Simulation summary

Within r2SCAN+U, Ba$_{4}$MnSb$_{3}$O$_{12}$ (Im-3m) is found to have an average on-site force constant of Ba of 99 N/m, an average on-site force constant of Mn of 127 N/m, an average on-site force constant of Sb of 432 N/m and an average on-site force constant of O of 120 N/m.